DFT results

Crystal & Space group & Case & measured & Theory & Remark & m_e* [mₑ] \\
\hline
monoclinic Hf2ZrS6 & C2/m & ultrathin sheet, 2 layers & - & vdW-DF-cx & doubtful & 0.46 \\
monoclinic Pb2GeSi3N8 & Pm & - & - & GGA-PBE & - & 0.31 \\
Yb4S3O & Pm-3m & - & - & GGA-PBE & - & 0.37 \\
HfPtS2Se2 & Pm & - & - & rev-vdW-DF2 & doubtful & 0.52 \\
MoO3-II & - & ultrathin sheet, 2 layers & - & rev-vdW-DF2 & - & 0.61 \\
rhombohedral NaAgTiWO6 & R3 & - & - & LDA+U & - & 0.47 \\
monoclinic PbSb2O3S3 & Cm & - & - & LAK & - & 0.77 \\
cubic perovskite CsCdBr3 & Pm-3m & - & - & rSCAN & - & 0.17 \\
Cs4IBr3 & Im-3m & - & - & AM05 & - & 0.32 \\
monoclinic In3Ga5Se8 & Cm & - & - & PBE+D3 & - & 0.09 \\
trigonal Mg3Cd3Te5S & P31m & - & - & GGA-PBE & - & 0.12 \\
SnGeSi8C10 & Pm & - & - & LDA & doubtful & 0.36 \\
monoclinic AlIn5Ga2Te3Se5 & Pm & - & - & PBE+D3(BJ) & - & 0.08 \\
orthorhombic Cu2SO4 & Fddd & - & - & r²SCAN+D3(BJ) & - & 0.82 \\
monoclinic Zr2SnPtS8 & C2/m & ultrathin sheet, 2 layers & - & optB88-vdW & - & 0.60 \\
monoclinic Ga2Al2SiO8 & C2/m & - & - & r²SCAN+D4 & - & 0.36 \\
monoclinic In2Ga4As3P3 & Cm & - & - & LDA & - & 0.05 \\
YCl3 & C2/m & sheet, 1 layer & - & vdW-DF-cx & - & 1.76 \\
rhombohedral LiBiO3 & R-3 & - & - & vdW-DF-cx & - & 0.32 \\
SnZnSSe & R3m & - & - & MS2 & - & 0.42 \\
Cu3AgO2 & R-3m & - & - & optB88-vdW & - & 1.03 \\
orthorhombic AgAlTe2 & Fdd2 & - & - & r²SCAN & - & 0.14 \\
monoclinic MgCdZnO3 & Cm & - & - & r²SCAN & - & 0.23 \\
monoclinic Pb4MoWO10 & Cm & - & - & GGA-PBEsol & - & 1.21 \\
Sc2AlInN4 & P2/m & - & - & GGA-PBEsol & - & 0.41 \\
monoclinic CdSnO3 & C2/m & - & - & LDA & - & 0.18 \\
Zn4Te3Se & P-43m & - & - & LDA & - & 0.08 \\
3R-MoS2 & R3m & - & MoS2 (P63/mmc): electron mass 0.85 m_e (approximate, electron-doped surface layer, density of order 1e13 cm-2, ARPES) & PBE+D3(BJ) & - & 0.62 \\
Hf5ZrNi3Pt3Ge6 & Pmm2 & - & - & r²SCAN & - & 0.61 \\
Th2SiGeO8 & I-4m2 & - & - & GGA-PBEsol & - & 0.67 \\
orthorhombic Ge2NBr & Pmn21 & - & - & rVV10 & - & 0.44 \\
spinel MgIn2O4 & Fd-3m & - & - & GGA-PBEsol & - & 0.25 \\